r2SCAN predicts that interstitial H in a non-crystalline In-Ga-Zn mixed oxide (In:Ga:Zn = 1:3:6 by moles of metal) (charge -1, with H bonded to Zn at 1.75 Å, Zn at 1.78 Å, and 2.60 Å from the nearest O) (remark: a learned potential made the glass; this method's wavenumbers just missed their lab check) has a highest harmonic wavenumber of H of 1393 cm^-1 and a Bader charge of the hydrogen atom of -0.48 e.

RPBE//rev-vdW-DF2 gives a layer of Me-amd* on Ru(10-15) (1.35 nm² cell, Me-amd: N,N'-dimethylacetamidinate) (remark: not checked against measurements) an integral formation energy per adsorbate at 0.7 nm⁻² coverage, vs. CH4(g), NH3(g) and H2(g) of 4.03 eV, an integral formation energy per adsorbate at 1.5 nm⁻² coverage, vs. CH4(g), NH3(g) and H2(g) of 4.26 eV, an integral formation energy per adsorbate at 2.2 nm⁻² coverage, vs. CH4(g), NH3(g) and H2(g) of 4.55 eV, an integral formation energy per adsorbate at 3.0 nm⁻² coverage, vs. CH4(g), NH3(g) and H2(g) of 4.59 eV and an integral formation energy per adsorbate at 3.7 nm⁻² coverage, vs. CH4(g), NH3(g) and H2(g) of 5.26 eV.

r2SCAN ΔSCF predicts that a Zn atom (neighbours O at 1.94, 1.95 and 2.03 Å; H at 1.61 Å; nearest metal Ga at 3.05 Å; 1.61 Å from the defect) at an O vacancy holding one H (charge +1; as H on metal; the missing O was bonded to 2 Ga and 1 Zn; nearest metals Zn at 1.9 Å, Ga at 2.1 Å, Ga at 2.2 Å, Ga at 3.2 Å and Zn at 3.2 Å) in amorphous oxide of Ga and Zn in the atomic ratio 1:1 (remark: not checked against measurements; a learned potential made the glass; without the cell's charged background, about 0.2 eV higher per unit of positive charge) has a Zn 2p binding energy relative to the average for zinc in the defect-free film of -0.01 eV.

rev-vdW-DF2 with HSE06 band edges predicts that the silicon interstitial (Si_i) in α-Al2O3 (R-3c, No. 167) (with the pure elements as reservoirs) (remark: a lower state may be missing; an unsure finite-size correction; not checked against measurements) has a defect formation energy E^f for a mid-gap Fermi level of 6.68 eV and a favoured charge state with the Fermi energy at the middle of the band gap of 4 e.

ωB97X-D3(BJ) predicts that gaseous PtF2 (name: platinum difluoride) has a net Hirshfeld charge on the Pt atom of 0.46 e, a Hirshfeld atomic charge of each F of -0.23 e, a Hirshfeld ρs(Pt) of 1.50 and a Hirshfeld spin population per F atom of 0.25.

r2SCAN-D4//ωB97X-D3(BJ) gives the reaction SiCl3(NH3)(g) + e⁻ → SiCl2(NH3)⁺(g) + Cl⁻(g) + e⁻ (remark: not checked against measurements) a thermochemical onset at 0 K of 6.52 eV.

r2SCAN+rVV10 predicts that one Fe atom on free-standing monolayer 1H-MoS2 with a 21.8° tilt boundary of pentagons and heptagons, with Mo-Mo bonds (where it lands) has a QB(Fe) of 0.55 e, a Hirshfeld-partitioned spin magnetization on Fe of 2.80 μB, a total magnetic moment of 4 μB, a r_min(Fe–S) of 2.25 angstrom and a r_min(Fe–Mo) of 2.47 angstrom.

ωB97M(2)//PBE0-D3(BJ) gives the gas-phase reaction ZnEt2 → ZnEt + Et (remark: the same calculation in ωB97M-V missed its lab check) a BDE at 298 K of 283.2 kJ mol⁻¹.

ωB97M-V//r2SCAN+rVV10 with a CCSD(T) cluster correction predicts that the reaction N-H* + SiMe3(NMe2) → N-SiMe3* + HNMe2 (first ligand exchange) on β-Si3N4(10-10) with 4.5 NH2 and 4.5 NH per nm² (1.32 nm² cell) (remark: r2SCAN+rVV10 missed its lab check on barriers) has a transition-state energy relative to the adsorbed state of 1.85 eV, an ETS relative to separated reactants of 1.06 eV, a reverse reaction barrier relative to the adsorbed product state of 1.67 eV and an Ea,overall incl. desorption (largest energy increase from any state to a later one) of 1.85 eV.

r2SCAN with HSE06 band edges gives As on Dy's site in Dy2O3 (Ia-3) (on the 8a site with 6 O neighbours at a mean 2.28 Å, in the growth that favours it most, with chemical potentials relative to the elements of 0 eV for As and -5.84 eV for Dy) (remark: the guest's 4f shell is frozen; not checked against measurements) a charge-state +2 formation energy (EF at the VB maximum) of -3.29 eV, a charge-state +1 formation energy (EF at the VB maximum) of -0.28 eV, a charge-state 0 formation energy (EF at the VB maximum) of 1.64 eV, a charge-state -1 formation energy (EF at the VB maximum) of 6.43 eV, a charge-state -2 formation energy (EF at the VB maximum) of 10.38 eV and a defect formation energy E^f for a mid-gap Fermi level of 1.64 eV.

r2SCAN predicts that vacancy-compensated Sb-doped HfO2 (monoclinic, P21/c) with 18.8% Sb on cation sites and 4.69% vacancies on O sites (stress-free, one quasi-random Hf26Sb6O61 cell) (remark: not checked against measurements) has a total energy relative to the ferroelectric orthorhombic phase (Pca21) of -15.0 meV per formula unit.

HSE06 (relaxed in HSE06) predicts that interstitial O in amorphous In-Ga oxide (In:Ga = 1:1) (at a site where it rests at charge 0 as a peroxide ion, with O bonded to Ga at 1.96 Å, Ga at 2.01 Å, and O bonded to Ga at 1.89 Å) (remark: a learned potential made the glass; not checked against measurements, and a related check on crystals missed; one site in one model) has a charge-state transition level (0/-1) under the CBM of 0.67 eV, a charge-state transition level (-1/-2) under the CBM of 1.26 eV, a charge-state transition level (0/-2) referenced to the VBM of 1.69 eV, an acceptor ionization energy (0/-1) of 1.98 eV and a charge-state transition level (-1/-2) referenced to the VBM of 1.39 eV.